At the HSE06 hybrid DFT level, LaPd₃Sn intermetallic in Imma shows a density of electronic states g(E) within roughly 0.4 eV on either side of the Fermi level of 0.359 states/eV per atom.
At the LAK level, KCd₄As₃ (potassium cadmium arsenide) in R3̄m shows a density of electronic states g(E) within roughly 0.4 eV on either side of the Fermi level of 0.046 states/eV per atom.
According to DFT (PBEsol), In replacing Ga (In(Ga)) in La₃Ga₄Cl (lanthanum gallium chloride) in I4/mcm (1 out of 16) has a density of electronic states g(E) within roughly 0.4 eV on either side of the Fermi level of 0.416 states/eV per atom.
According to r2SCAN meta-GGA, P replacing O (P(O)) (14-fold site) in La₃N₃O₂Si in Fmm2 (1 out of 8) has a total magnetic moment per cell of 1 Bohr magnetons and a maximum spin magnetic moment on a single atom of 0.109 Bohr magnetons.
According to HSE06 hybrid DFT, Pb₅CdS₆ (lead cadmium sulfide) in C2/m has a formation energy from the elements of -0.57 eV per atom.
According to r2SCAN meta-GGA, Ti₅InBi₂ intermetallic in I4/mcm has a unit-cell parameter a of 10.71 Å, a lattice parameter c of 5.433 Å, a density of 8.229 g/cm³, a mean nearest-neighbour (NN) spacing of 2.799 Å and a smallest interatomic separation of 2.716 Å.
At the r2SCAN meta-GGA level, the half-Heusler BiNiZr(110) surface (8.8 Å slab) shows a mean nearest-neighbour (NN) spacing of 2.615 Å, a film thickness t from the outermost nuclear positions of 7.142 Å and a smallest interatomic separation of 2.526 Å.
At the DFT (PBEsol) level, the (110) surface of Zn2CdS3 in Cmc21 (5.8 Å film) shows an EA of 3.70 eV.